At the HSE06 at r2SCAN's lattice level, the Mg_{Si}–Si_{N} center in beta-trisilicon tetranitride [P6_3/m, No. 176] (charge 0, Cs symmetry, local vibrational mode: the only one, mostly of atoms other than the defect's Si, in a phonon gap) (remark: its lab check passed, but had no case like this) shows a harmonic wavenumber of 805 cm-1.
At the r2SCAN+rVV10 level, a (Sc_Al)₂ complex at the 180° domain wall lying in the (21-30) plane of wurtzite AlN (IDB*, kink density 1 per 2.5 cells, wall displacement via kink migration, defect charge state q = 0, located at (0.333, 0.667, 0) and (-0.333, 0.333, -0.5) in the non-polar reference (parent) cell, wall coverage one per 82 Å²) (remark: not checked against measurements) shows a binding energy to the wall (positive if they attract) of 0.125 eV and a size of its energy difference between the two domains of 0.000 eV.
At the RPBE on rescaled r2SCAN geometries level, an isolated 0.38 nm thick (100) slab of Rh (elemental rhodium) [Fm-3m, No. 225] (2 monolayers, 300 K, transport along [011]) (remark: not checked against measurements; functionals differ widely on its moments) shows a ballistic conductance per width of 10.8 G₀/nm, a ballistic conductance per cross-sectional area of 2.17 ×10¹⁵ S/m², a ratio to the bulk's ballistic conductance per area of 0.960, a ratio to the bulk's conductivity (at the same constant relaxation time) of 0.647 and a share of the ballistic conductance in the majority spin channel of 42 %.
According to RPBE//r2SCAN+rVV10, the reaction MoO2Cl2 → MoO2Cl* + Cl* (dissociative adsorption) on bare GaN(10-10) (0.99 nm² cell) (remark: not checked against measurements) has a reaction energy (from the separated reactants to the product) of -1.72 eV.
At the r2SCAN + one-dimensional multiphonon theory with HSE06 coupling level, the V_{In} defect in c-diindium trioxide (indium site having 6 oxygen neighbours, mean distance 2.19 Å, excess of spin-up over spin-down worth 3 μB at charge +2 and 2 μB at charge +1) (remark: the same atoms are lower as another defect; the spin is unsure; one charge would lose its carrier to a band; the host also self-traps holes; the repulsion is overstated; such values missed their lab check badly, and real capture can be far faster) shows a direct multiphonon capture cross-section at 300 K (hole capture at charge +1) of 2.6e-23 cm².
At the rev-vdW-DF2 level, H2* + F* → HF* + H* on an Si/Ti-terminated Ti5Si3(0001) slab (remark: not checked against measurements; the program warned about an electronic state) shows a reaction energy (each species adsorbed separately) of 1.10 eV.
According to r2SCAN ΔSCF, an In atom (neighbours O at 2.04, 2.09, 2.11, 2.18 and 2.27 Å; nearest metal Ga at 2.84 Å) in amorphous InGaZnO4 quenched at 3 K/ps (quenched sample no. 1, free of defects) (remark: not checked against measurements; a learned potential made the glass) has a core-level In 3d binding-energy shift (relative to its element's mean in the defect-free film) of 0.20 eV.
At the r2SCAN + transition-state theory level, O vacancy in amorphous In–Ga–Zn–O with a cation ratio In:Ga:Zn of 1:2:1 (model 5 (171 atoms/cell)) (remark: a learned potential made the glass; not checked against measurements; corrected for the glass's own relaxation) shows an activation energy of the defect's diffusivity (charge +2, 100 to 400 °C) of 1.56 eV and a log10 of the diffusivity's Arrhenius prefactor in cm²/s (charge +2, 100 to 400 °C) of -1.3.